DFT results

bare Re(0001), ordered monolayer of the amine C8H19N (R-NH2 → RNH2*, R = octyl), 5.08 molecules per nm², 1 per cell by BEEF-vdW on rev-vdW-DF2 geometries (remark: not checked against measurements) => monolayer formation energy per molecule from the uncoated substrate and the vapor (negative values favorable) -0.97 eV, work function of the surface without the monolayer 5.22 eV
clean gold (111) surface, ordered monolayer of the alkyne C14H26 (R-C≡CH → RCC* + ½ H2, R = dodecyl), 5.49 × 10¹⁴ molecules/cm², 2 per cell by optB88-vdW on rev-vdW-DF2 geometries (remark: not checked against measurements; without the herringbone reconstruction) => monolayer formation energy per molecule from the uncoated substrate and the vapor (negative values favorable) -1.10 eV
clean nickel (111) surface, ordered monolayer of the carboxylic acid C11H5F17O2 (R-COOH → RCOO* + ½ H2, R = 1H,1H,2H,2H-perfluorodecyl), 2.4 × 10¹⁴ molecules/cm², 1 per cell by BEEF-vdW on rev-vdW-DF2 geometries (remark: not checked against measurements) => monolayer formation energy per molecule from the uncoated substrate and the vapor (negative values favorable) -1.35 eV, work function of the surface without the monolayer 5.28 eV
clean rutile SnO$_2$ (110) surface, ordered monolayer of the phosphonic acid C10H6F17O3P (R-PO(OH)2 → RPO3H* + H*, R = 1H,1H,2H,2H-perfluorodecyl, H* on a surface anion), 1.86 × 10¹⁴ molecules/cm², 2 per cell by r2SCAN+rVV10 on rev-vdW-DF2 geometries (remark: not checked against measurements; sensitive to the slab's thickness; protons moved, so the layer isn't quite the equation's product) => monolayer formation energy per molecule from the uncoated substrate and the vapor (negative values favorable) -5.12 eV